First-principles data

Compound & Case & Method & Remark & ¹⁷O quadrupolar coupling constant C_Q [MHz] \\
\hline
am-InGaZnO4 & O atom (bonded to 2 In and 2 Zn; 3.49 Å from the defect) at interstitial H (charge -1; as a hydroxyl; nearest metals Zn at 2.4 Å, Ga at 2.6 Å, In at 2.6 Å, In at 2.9 Å and Zn at 3.2 Å) & HSE06 on r²SCAN geometries & such values missed their lab check; a learned potential made the glass; it may ionize in a larger cell; metals trap two of the electrons, and in HSE06 such forms are almost never as stable as charge +1; includes a lasting rearrangement of the glass & 0.87 \\